GGA-PBE gives SnGeSi2O8 [C2, no. 5] a density of 3.213 g/cm³, a mean distance to the nearest neighbour of 1.683 Å, a lattice constant a of 7.274 Å, a lattice constant b of 7.257 Å, a lattice constant c of 7.353 Å and a β of the conventional cell of 90.03 °.
HSE predicts that the neutral point defect Ti_{Hf} in hafnium titanium oxide HfTiO4 [P-42_1m, no. 113] (24-atom supercell) has a theoretical widest gap near the Fermi level of 3.821 eV and a theoretical gap between filled and empty levels of 3.821 eV. In experiments on HfTiO4 (orthorhombic, Pbcn), the optical gap is 3.42 eV (nanostructure, nanocrystalline sputtered film, allowed indirect transition, optical transmission).
r²SCAN gives the aluminum gallium magnesium oxide AlGaMgO4 [Imma, no. 74] a density of 4.433 g/cm³, a mean distance to the nearest neighbour of 1.936 Å, a lattice constant a of 5.766 Å, a lattice constant b of 5.841 Å, a lattice constant c of 8.230 Å and a mean distance from Mg to its 4 nearest neighbours of 1.957 Å.
r²SCAN predicts that a (10-10) slab of fully lithiated graphite (LiC6) (film 14.9 angstroms in thickness) has a density of states within about 0.2 eV of the Fermi level of 0.235 states/eV per atom.
HSE06@PBE predicts that GeSi3 [P2/m] has a theoretical smallest direct gap of 1.171 eV.
optB88-vdW gives InScAl2O6 [Cm] a hole mass (harmonic mean over directions) of 2.176 m_e.
PBE+D3(BJ) gives an ultrathin sheet of magnesium zinc bromide MgZnBr4 [P2/m, no. 10] (number of layers: 1) a mean distance to the nearest neighbour of 2.642 Å, a height between the outermost atoms of 3.034 Å, a lattice constant a of 3.779 Å and a lattice constant b of 6.547 Å.
PBE+D3(BJ) predicts that a neutral Ga vacancy in beta-GaS [P63/mmc] (32-atom cell, Ga-rich) has a defect formation energy of 3.57 eV.
LDA predicts that the (101) surface of CoNiSi4 [P4/mmm] (12.4 Å film) has a work function of 5.13 eV.
GGA-PBE gives Au4N3Br3 [C2] a mean distance from Br to its 2 nearest neighbours of 2.606 Å.
r²SCAN gives the lanthanum iridium boride LaIr3B2 [P6/mmm, no. 191] a density of states within about 0.4 eV of the Fermi level of 0.347 states/eV per atom and a highest zone-centre vibration of the computed cell of 682.0 cm⁻¹.
GGA-PBE gives PtGa2 intermetallic [I4/mmm, no. 139] (-0.8% biaxial strain in the (001) plane) a lattice constant a of 4.215 Å and a lattice constant c of 6.089 Å.
PET-OMat-S (machine-learned potential) gives a (001) slab of fcc Ru (film 21.0 angstroms in thickness) a surface energy of 2.95 J/m2.
GGA-PBE predicts that the point defect Te_{Se} (3-fold site) in lacunar spinel Nb4GaSe8 (3.12% Te-doped) (remark: doubtful: the cells may differ in a second way, such as a distortion that only some of them made, so their differences needn't come from the stated change) has a density of states within about 0.4 eV of the Fermi level of 0.462 states/eV per atom.
LDA predicts that the aluminum indium gallium telluride AlIn2GaTe4 [I222, no. 23] (remark: doubtful: the cell and its end members may not have kept one structure) has an energy of mixing from In3GaTe4 and Al3GaTe4 in the I-42m structure of 52.94 meV/atom.
r²SCAN predicts that the point defect B_{C} (site 2 of 4) in zirconium tantalum carbide ZrTa2C3 [P-3m1, no. 164] (substitution level 1/18) has a density of states within about 0.4 eV of the Fermi level of 0.260 states/eV per atom.